DFT results

crystal	symmetry	method	elastic shear modulus [GPa]	Young's modulus of elasticity [GPa]	Poisson's ratio ν	ρ [g/cm^3]	bulk modulus B [GPa]	universal anisotropy
HfZr3Bi2Sb2	P3m1	r2SCAN+rVV10	46.4	120	0.29	9.13	97.0	1.9